Calculated properties

Crystal & Case & Functional & Remark & Segregation energy from a substitutional site in bulk NiAl (negative if bound) (most stable site) [eV] \\
\hline
Co in place of Al at the NiAl(110) / TaN(0001) (WC-type, Ta-terminated) coincidence interface & one solute atom per 1.51 nm², with TaN strained 1.5% and -0.6% to fit a 13:20 surface-cell match at 16.1° rotation & RPBE & not checked against measurements; an idealized interface, with no sites tried inside the TaN & -0.94 \\